Calculated properties

DFT-PBEsol predicts that Sr4TiSnO8 [C2/m] (remark: doubtful: the cell and its end members may not have kept one structure) has a mixing enthalpy with respect to Cmce Sr2SnO4 and Cmce Sr2TiO4 of 6.800 meV/atom.